With rev-vdW-DF2, we obtain for H2 adsorbed on Ir(111) precovered with hexafluoroacetylacetonate at 2.5 per nm² (1.61 nm² cell, hfac: hexafluoroacetylacetonate) (remark: an adsorbed state may be short-lived; only a state on top of the layer, and a chemisorbed one may have been missed; it may split as it lands) a net Bader charge on the adsorbate of 0.01 e, a work function change on adsorption of 0.00 eV and a highest harmonic wavenumber of the adsorbate of 4300 cm-1.